formula; space group; system; method; remark; result
wurtzite indium nitride; P6₃mc; Fe interstitial defect (Feᵢ); DD-RSH-CAM; this charge state isn't settled; "distance from the Fe atom to its nearest neighbour, N (charge +3) 1.95 Å; distance from the Fe atom to its nearest neighbour, N (charge +2) 2.00 Å"
AuAl2; Fm-3m; C on Al's site; RPBE + defect scattering theory; "not checked against measurements; spin-orbit coupling would change it"; residual resistivity in the dilute limit 5.58 μΩ cm per at.%
an adatom of W on free-standing monolayer WS2 (2H) under 2% biaxial tension; -; -; HSE06; "the same atoms are lower as another defect; not checked against measurements"; "formation energy when neutral (from bcc W) 6.08 eV; formation energy when neutral (W-rich) 6.08 eV; formation energy when neutral (S-rich) 8.78 eV"
In atom loss on electron ionization of gas-phase In(OAc) (giving rearranged OAc⁺ + 2e⁻); -; -; r²SCAN-D4//ωB97X-D3(BJ); not checked against measurements; thermochemical threshold energy at 0 K 12.11 eV
gas-phase reaction Ru(iPr-fmd)2 → Ru(iPr-fmd) + iPr-fmd; -; iPr-fmd: N,N'-diisopropylformamidinato; PBE0-D3(BJ); "not checked against measurements; a ground state's spin is unsure"; "bond dissociation enthalpy at 298 K 425.2 kJ/mol; reaction entropy at 298 K and 1 bar 244 J/(mol K)"
one boron atom incorporated on the silicon sublattice of CoSi at 4.4 Å below the Co/Si-terminated (100) face; -; -; RPBE on rescaled rev-vdW-DF2 geometries; "the same calculation in rev-vdW-DF2 missed its lab check on pure metals; the clean slab may be magnetic"; substitution energy (B taken from gaseous BH3 minus 3/2 H2, Si returned to solid Si) 0.68 eV
gaseous CF2Br⁻; -; singlet, anion of: bromodifluoromethyl radical; ωB97X-D3(BJ); -; "Hirshfeld charge on the C atom -0.09 e; Hirshfeld charge on each F atom -0.13 e; Hirshfeld charge on the Br atom -0.65 e"
interfacial P at coincident Mo(110)/3C-SiC(111) (Si-terminated); -; 1 solute per 0.84 nm², 6:5 surface unit cell match, twist angle 19.5°, SiC strain 2.3% and 0.2%; PBEsol; "the same calculation in r2SCAN missed its lab check; an idealized interface, with no sites tried inside the SiC; includes a transfer of charge that parted faces wouldn't have"; Rice-Wang change in the work of separation per solute atom (negative if embrittling) (solute on the SiC fracture surface) -0.89 eV
neutral Be atom interacting with a neutral Zr atom in vacuum; -; ΔE = E_pair − ΣE_atom, lowest electronic state identified; scalar-relativistic r²SCAN; "not checked against measurements; r2SCAN's free Zr atom has a configuration that isn't the lowest in CCSD(T)"; interaction energy (2.2 Å apart) -0.897 eV
initially bare TiN(100), after adsorbing 1.4 Cl per nm²; -; reaction HCl(g) → Cl(surface) + 1/2 H2(g), 0.71 nm² cell; RPBE//r²SCAN+rVV10; not checked against measurements; mean reaction energy (from zero up to this coverage) -1.36 eV
gas-phase dissociation YH(OMe)2⁻ → YH(OMe)⁻ + OCH3; -; -; ωB97M-V//ωB97X-D3(BJ); not checked against measurements; dissociation energy at 0 K 4.59 eV
amorphous InGaZnO₄ cooled from the melt at 3 K/ps; -; "O atom (bonded to 1 In and 2 Ga; to 2 In and 1 Ga without the defect; 2.91 Å from the defect) at interstitial H (charge -1; as a hydroxyl; nearest metals Ga at 2.2 Å, In at 2.5 Å, Zn at 2.6 Å, Ga at 2.7 Å and Ga at 2.8 Å)"; r2SCAN; "such values missed their lab check; a learned potential made the glass; it may ionize in a larger cell; metals trap two of the electrons, and in HSE06 such forms are almost never as stable as charge +1; includes a lasting rearrangement of the glass"; "quadrupole coupling C_Q of ¹⁷O 5.17 MHz; field-gradient asymmetry η 0.80"
amorphous Al2O3 between W(110) electrodes; -; model's 2 O atoms bonded to two Al and one W in the amorphous Al2O3 in a stack; PBEsol on r²SCAN geometries; "atoms' shifts narrowly missed their lab check; one small model of the interface; the stack has a lower, rebuilt form; the shift's zero is unsure by a few tenths of an eV"; "mean initial-state O 1s binding-energy shift (relative to the mean line 3 to 5.5 Å from the metal in the amorphous Al2O3) -0.27 eV; lowest initial-state O 1s binding-energy shift (relative to the mean line 3 to 5.5 Å from the metal in the amorphous Al2O3) -0.27 eV; highest initial-state O 1s binding-energy shift (relative to the mean line 3 to 5.5 Å from the metal in the amorphous Al2O3) -0.27 eV"
gas-phase reaction BCl3(PMe3) → BCl3 + PMe3; -; -; a collision-limit estimate on ωB97M-V//PBE0-D3(BJ); not checked against measurements; "log10 of an upper bound on the high-pressure rate constant in s⁻¹ (200 °C) 5.2; log10 of an upper bound on the high-pressure rate constant in s⁻¹ (300 °C) 7.5; log10 of an upper bound on the high-pressure rate constant in s⁻¹ (400 °C) 9.1"
wurtzite-type GaN with neodymium substituted on 8.33% of the cation sites; -; zero stress, single Ga₄₄Nd₄N₄₈ SQS, monodomain state; PBEsol; not checked against measurements; "elastic constant C11 296 GPa; elastic constant C12 125 GPa; elastic constant C13 102 GPa; elastic constant C33 316 GPa; elastic constant C44 78 GPa"
BN; F-43m; interstitial Mo; DD-RSH-CAM; "a lower state may be missing; this method missed its lab check"; lowest stable charge -2 e
a-In–Ga–Zn–O with cation ratio In:Ga:Zn = 3:1:1; -; "12 O atoms (those within 4 Å of the defect) at an O vacancy holding one H (charge -1; as H on metal; the missing O was bonded to 2 In and 1 Ga; nearest metals Ga at 1.9 Å, In at 2.2 Å, In at 2.5 Å, In at 3.5 Å and In at 3.7 Å)"; r2SCAN; "not checked against measurements; a learned potential made the glass; it may ionize in a larger cell; metals trap two of the electrons, and in HSE06 such forms are almost never as stable as charge +1; without the cell's charged background, about 0.2 eV higher per unit of positive charge"; mean initial-state O 1s binding-energy shift (relative to the same atoms without the defect) -0.17 eV
gaseous ZnH; -; name: zinc monohydride; ωB97X-D3(BJ); -; "zero-point energy 0.099 eV; harmonic wavenumber 1596 cm-1"
bixbyite In2O3; Ia-3; Ru on In's site, charge +2, spin 3/2, on the In site with 6 O at a mean 2.18 Å, about S6 symmetry, nucleus: Ru with 6 O at 1.96 to 1.97 Å, part of the defect and with the most spin; HSE06; -; "net spin on the atom (in its Voronoi cell) 2.198 electrons; net s spin on the atom (in its PAW sphere) 0.011 electrons; net p spin on the atom (in its PAW sphere) 0.008 electrons; net d spin on the atom (in its PAW sphere) 2.153 electrons; net f spin on the atom (in its PAW sphere) 0.001 electrons"
NiSi; Pnma; Pt-Pt pair (Pt on Ni's site), MnP type structure, 96-site supercell, 2.74 Å apart, on lattice sites 2.65 Å apart, sharing 3 host neighbours; r2SCAN; -; "change in the relaxation volume on pairing -0.1 Å³; largest displacement of a host atom 0.17 Å; Bader charge of Pt (the lower of its 2 distinct values) -1.52 e; Bader charge of Pt (the higher of its 2 distinct values) -1.48 e; shortest Pt-Si distance (the lower of its 2 distinct values) 2.33 Å; shortest Pt-Si distance (the higher of its 2 distinct values) 2.41 Å"
hexagonal pentatitanium trisilicide; P6₃/mcm; Au dopant on a Si site (Au_Si), chemical-potential range limited by precipitation of the pure elements or by vacancies forming spontaneously, without other compounds as competing phases; r2SCAN; not checked against measurements; "solution energy (Ti-rich, Au from bulk Au) -0.56 eV; solution energy (Si-rich, Au from bulk Au) 1.61 eV"
amorphous ternary oxide containing indium and zinc in a mole ratio of 1 to 1; -; "O atom (bonded to 2 In and 2 Zn; 3.16 Å from the defect) at interstitial H (charge -1; as a hydroxyl; nearest metals Zn at 2.5 Å, In at 2.6 Å, In at 2.7 Å, Zn at 2.8 Å and In at 2.8 Å)"; HSE06 on r²SCAN geometries; "such values missed their lab check; a learned potential made the glass; it may ionize in a larger cell; metals trap two of the electrons, and in HSE06 such forms are almost never as stable as charge +1; includes a lasting rearrangement of the glass"; quadrupole coupling C_Q of ¹⁷O 2.48 MHz
hexagonal AlTi₂C; P6₃/mmc; Si dopant on an Al site (Si_Al); PBEsol on r²SCAN geometries; not checked against measurements; solution energy (against bulk Si and bulk Al) -0.50 eV
gaseous Si(NMe2)3(NC4H8); -; NC4H8: pyrrolidino; PBE0-D3(BJ); -; "dipole moment 0.27 D; HOMO energy -5.81 eV; theoretical HOMO-LUMO gap 5.55 eV; zero-point energy 969.6 kJ/mol; standard entropy at 298 K 597 J/(mol K); harmonic wavenumber of the strongest infrared band 2974 cm-1"